Calculated properties

Calculations on the (110) facet of NaCl-type InP (9.8 Å slab) with PBE yield a calculated band gap of 0.00 eV. When bulk InP (phase not stated) is measured, the band gap is 1.34 eV (direct, optical).
Calculations on substitutional antimony on the cobalt site (Sb_Co) in stannite Cu2CoSnS4 (on 1 of 4 sublattice sites) with r2SCAN+rVV10 (remark: doubtful: the moment doesn't fit the electron count, so bands are partly filled on this k-mesh) yield a net magnetic moment of the simulation cell (spin only) of 2.667 μB and a maximum site-projected spin moment of 2.254 μB.
With PBEsol, we obtain for CsSrBr3 in Cm an average distance d_avg from Br to the 2 nearest atoms of 2.963 Å.
Calculations on substitutional bismuth on the selenium site (Bi_Se) (site 1 of 3) in NbWSSe3 in P3m1, no. 156 (on 1 of 12 sublattice sites) with PBE+D3(BJ) yield a density of states N(E) averaged over approximately E_F ± 0.4 eV of 0.322 states/eV per atom.
With rev-vdW-DF2, we obtain for neutral tellurium on the bismuth site (Te_Bi) in SnBiSbTe4 in R3m, no. 160 (supercell size: 28 atoms, reference: pure elements) a formation energy E_f of 1.19 eV.
With PBE, we obtain for ordered Si2Sn0.5Ge0.5C in Pm, no. 6 a bulk modulus of 105 GPa.
With PBE0, we obtain for ordered Al2Zr0.5Ti0.5O5 in Amm2, no. 38 a calculated band gap of 5.68 eV.
Calculations on the (100) facet of ordered In0.5Ga0.5P in Pmn21, no. 31 (10.0 Å slab) with HSE06@PBE yield a calculated band gap of 1.68 eV. As measured, In0.5Ga0.5P (phase not stated) has a band gap of 1.83 eV (p-type layer in tandem cell).
Calculations on the (100) facet of Ag2PdO2 in Immm, no. 71 (9.2 Å slab) with MACE-MPA-0 (machine-learned potential) yield a surface energy per unit area of 1.08 J m⁻².
Calculations on the (11-20) surface of NiCoPd in P3m1 (5.3 Å film) with PBE yield an average nearest-neighbor distance ⟨d_NN⟩ of 2.419 Å, a slab thickness d between the centres of the outermost atoms of 4.214 Å and a minimum distance between any two atoms of 2.340 Å.
Calculations on a 2D slab of TiPtSe2Te2 in P3m1, no. 156 (number of layers: 2) with PBE (remark: doubtful) yield a workfunction of 5.07 eV.
With PBE, we obtain for ordered Sn0.5Si2.5C in Amm2, no. 38 a formation enthalpy of 0.38 eV/atom.
Calculations on AgCdIn in Fmmm, no. 69 with LDA (remark: without LO-TO splitting) yield a highest Γ-point phonon frequency of 225 cm^-1.
Calculations on a neutral vacancy on the carbon sublattice (V_C) in KMo2AgC2 in P-6m2, no. 187 (supercell size: 24 atoms, reference: pure elements) with r2SCAN+rVV10 (remark: doubtful: it includes the strain energy of another functional's geometry) yield a formation energy E_f of 1.10 eV.
With PBE, we obtain for a neutral Cu vacancy (site 1 of 3) in SnCuO2 in Pm (24-atom cell) (remark: doubtful: the average over energy may be far from the value at the Fermi level itself, and can even change the other way) a density of states N(E) averaged over approximately E_F ± 0.4 eV of 0.405 states/eV per atom.
Calculations on a 2D slab of ordered Hf0.25Zr0.75Se2 in P-3m1, no. 164 (layer count 1) with PBE+D3(BJ) yield an electron affinity of 5.13 eV.